At the GGA-PBEsol level, C at the Σ9 (221)[1-10] symmetric tilt grain boundary in fcc Cu (with 1.3 solute atoms per square nanometre) (remark: the same calculation in r2SCAN missed its lab check) shows a min. E<sub>seg</sub>, E(most stable segregation site) − E(most stable site in bulk Cu) of -0.75 eV.